1. Nb10SnPb in C2/m: r²SCAN density of states within about 0.4 eV of the Fermi level 0.781 states/eV per atom
2. Ag2RhCoTe8 in C2/m, no. 12: PBEsol density of states within about 0.4 eV of the Fermi level 0.470 states/eV per atom, shear modulus (Hill average) 25.27 GPa, Young's modulus (Hill average) 63.38 GPa, highest zone-centre vibration of the computed cell 245.0 cm⁻¹, energy of mixing from RhAgTe4 and CoAgTe4 in the P2/m structure -0.068 meV/atom, Poisson's ratio (Hill average) 0.254
3. PdRu7Si4 in I-42m: r²SCAN density of states within about 0.4 eV of the Fermi level 1.050 states/eV per atom
4. Cr8AlIn in P-1: HISS (remark: not the ground state; doubtful) density of states within about 0.4 eV of the Fermi level 0.372 states/eV per atom